Formula, System, Theory, Remark, Result
"aqueous cleavage of the Si-O bond of SiH-O at a corner of the cage Si4O6, whose other corners bear H (a cluster model of hydrogen silsesquioxane) by HF", "3 extra explicit H2O, [etchant] = 1 M, associative pathway", LC-ωPBE-D3(BJ)/SMD//B3LYP-D4, this method missed its lab check, "Gibbs energy barrier at 25 °C (largest rise from the reactants or any minimum reached first) 39.9 kJ/mol; log10 of the Eyring rate per bond in s⁻¹ (25 °C, 1 mol/L of etchant) 5.8"
oxidation of the Si-Si bond in the silicon cluster model SiHF2-SiH3 by H2O2 in aqueous solution, "1 M etchant, +3 explicit H2O, multi-step oxidation", PBE0-D3(BJ)/SMD//B3LYP-D4, this method missed its lab check, "Gibbs energy barrier at 25 °C (largest rise from the reactants or any minimum reached first) 47.9 kJ/mol; log10 of the Eyring rate per bond in s⁻¹ (25 °C, 1 mol/L of etchant) 4.4"
the aqueous cleavage of the Si-O bond of Si(OH)3-OAs(OH)2 (a cluster model of arsenic-doped oxide) by acid hydrolysis with H3O⁺, "3 further explicit waters, etchant at 1 mol/L, associative path", LC-ωPBE-D3(BJ)/SMD//B3LYP-D4, "this method missed its lab check; probably too high, as the hydronium must stay beside the bond", "Gibbs energy barrier at 25 °C (largest rise from the reactants or any minimum reached first) 79.0 kJ/mol; log10 of the Eyring rate per bond in s⁻¹ (25 °C, 1 mol/L of etchant) -1.0"
cleavage of the B–O bond in the borosilicate glass model cluster B(OH)2-OSi(OH)3 by aqueous HF, "3 extra explicit H2O, [etchant] = 1 M, associative pathway", r2SCAN-D4/SMD//B3LYP-D4, this method missed its lab check, "Gibbs energy barrier at 25 °C (largest rise from the reactants or any minimum reached first) 41.0 kJ/mol; log10 of the Eyring rate per bond in s⁻¹ (25 °C, 1 mol/L of etchant) 5.6"
aqueous-phase NH3 attack on a GeH(GeH3)2–H cluster representing germanium with cleavage of the Ge–H bond, "extra explicit H2O: 3, etchant: 1 mol/L, pathway: direct, no adduct", ωB97M-V/SMD//B3LYP-D4, this method missed its lab check; ωB97M-V's barriers for Ge and SiGe are far above those from measured etch rates, "Gibbs energy barrier at 25 °C (largest rise from the reactants or any minimum reached first) 174.2 kJ/mol; log10 of the Eyring rate per bond in s⁻¹ (25 °C, 1 mol/L of etchant) -17.7; log10 of the second-order Eyring rate constant per bond in L mol⁻¹ s⁻¹ (25 °C, dilute limit) -17.7"
"Si(NH2)2F-NHSiH3 + NH4⁺/HF2⁻ reaction in water (Si–N cleavage, silicon nitride cluster model)", associative route in 1 M pre-associated etchant with 3 extra explicit solvent waters, r2SCAN-D4/SMD//B3LYP-D4, "this method missed its lab check; probably overstates the barrier, as another protonated group would leave first; another path, with a much lower barrier, may be taken instead; ωB97M-V's Si-N barriers are far below those from measured etch rates", "Gibbs energy barrier at 25 °C (largest rise from the reactants or any minimum reached first) 57.9 kJ/mol; log10 of the Eyring rate per bond in s⁻¹ (25 °C, 1 mol/L of preassociated etchant) 2.7"
acid hydrolysis of the Si–N bond in the silicon nitride cluster model SiF3-N(SiH3)2 by H3O⁺ in aqueous solution, "3 additional explicit water molecules, 1 M etchant, associative pathway, not the lowest path found", r2SCAN-D4/SMD//B3LYP-D4, this method missed its lab check; ωB97M-V's Si-N barriers are far below those from measured etch rates, Gibbs energy barrier at 25 °C (largest rise from the reactants or any minimum reached first) 60.7 kJ/mol
aqueous Si–Si hydrolysis of the silicon model cluster Si(SiH3)2(OH)–SiH3, "competing direct path, no adduct formed, not the lowest path found, 3 extra explicit waters, pure water", ωB97M-V/C-PCM//B3LYP-D4, this method missed its lab check, Gibbs energy barrier at 25 °C (largest rise from the reactants or any minimum reached first) 118.9 kJ/mol
Si–Si bond rupture in aqueous medium with OH⁻ as the etching species (silicon represented by the cluster Si(SiH3)2F–SiH3), "3 extra explicit H2O, [etchant] = 1 M, associative pathway", r2SCAN-D4/SMD//B3LYP-D4, "this method missed its lab check; rough, as its top isn't a saddle", "Gibbs energy barrier at 25 °C (largest rise from the reactants or any minimum reached first) 24.0 kJ/mol; log10 of the Eyring rate per bond in s⁻¹ (25 °C, 1 mol/L of etchant) 8.6"
Si-N cleavage reaction in silicon nitride wet etching by aqueous HF2⁻ (model cluster Si(OH)3-N(SiH3)2), "3 additional explicit water molecules, 1 M etchant, associative pathway, not the lowest path found", ωB97M-V/C-PCM//B3LYP-D4, this method missed its lab check; ωB97M-V's Si-N barriers are far below those from measured etch rates, Gibbs energy barrier at 25 °C (largest rise from the reactants or any minimum reached first) 72.1 kJ/mol
the aqueous cleavage of the Ti-N bond of Ti(OH)3-NHTi(OH)3 (a cluster model of the oxidised surface of a nitride of Ti) by NH3, "3 further explicit waters, etchant at 1 mol/L, a path on which the metal first binds the new group", r2SCAN-D4/SMD//B3LYP-D4, "this method missed its lab check; the metal has fewer neighbors than in many solids, so may react far more easily than its film; the metal may hold too few waters; ωB97M-V's barriers on metals are below measured ones; forms with a further bridge, which can be much lower, were left out", "Gibbs energy barrier at 25 °C (largest rise from the reactants or any minimum reached first) 45.5 kJ/mol; log10 of the Eyring rate per bond in s⁻¹ (25 °C, 1 mol/L of etchant) 4.8"
HF2⁻-induced splitting of GeCl2(OH)-OGeH3 (GeO2 model cluster) at its Ge–O bond under aqueous conditions, "3 extra explicit H2O, [etchant] = 1 M, associative pathway", ωB97M-V/SMD//B3LYP-D4, this method missed its lab check, "Gibbs energy barrier at 25 °C (largest rise from the reactants or any minimum reached first) 32.9 kJ/mol; log10 of the Eyring rate per bond in s⁻¹ (25 °C, 1 mol/L of etchant) 7.0; log10 of the second-order Eyring rate constant per bond in L mol⁻¹ s⁻¹ (25 °C, dilute limit) 7.0"
wet-etch step in which aqueous HF2⁻ cleaves the SiC or SiCO model cluster Si(CH2SiH3)2F-CH2SiH3 at the Si-C bond, "3 additional explicit water molecules, 1 M etchant, associative pathway, not the lowest path found", LC-ωPBE-D3(BJ)/SMD//B3LYP-D4, this method missed its lab check, Gibbs energy barrier at 25 °C (largest rise from the reactants or any minimum reached first) 165.6 kJ/mol
Ge–N bond cleavage in Ge(OH)3-NHGe(OH)3 (a cluster model of the oxidized germanium nitride surface) by F⁻ in aqueous solution, "3 extra explicit H2O, [etchant] = 1 M, associative pathway", LC-ωPBE-D3(BJ)/SMD//B3LYP-D4, this method missed its lab check, "Gibbs energy barrier at 25 °C (largest rise from the reactants or any minimum reached first) 57.7 kJ/mol; log10 of the Eyring rate per bond in s⁻¹ (25 °C, 1 mol/L of etchant) 2.7"
aqueous Si–N cleavage of the Si(NHSiH3)2(NH2)-NHSiH3 cluster model of SiN_x with water as the reactant and H3PO4 as the promoter, "3 extra explicit H2O, [etchant] = 1 M, associative pathway", LC-ωPBE-D3(BJ)/SMD//B3LYP-D4, "this method missed its lab check; probably overstates the barrier, as another protonated group would leave first; another path, with a much lower barrier, may be taken instead; ωB97M-V's Si-N barriers are far below those from measured etch rates", "Gibbs energy barrier at 25 °C (largest rise from the reactants or any minimum reached first, even off the path) 59.1 kJ/mol; log10 of the Eyring rate per bond in s⁻¹ (25 °C, 1 mol/L of etchant) 2.4"
hydrolytic cleavage of the Si–N bond of Si(OH)2-NH in the cyclic silicon nitride cluster Si(OH)2NH(SiH2NH)2 by aqueous acid (H3O⁺), "3 extra explicit H2O, [etchant] = 1 M, second alternative to the lowest path found, associative", r2SCAN-D4/SMD//B3LYP-D4, this method missed its lab check; ωB97M-V's Si-N barriers are far below those from measured etch rates, Gibbs energy barrier at 25 °C (largest rise from the reactants or any minimum reached first) 41.1 kJ/mol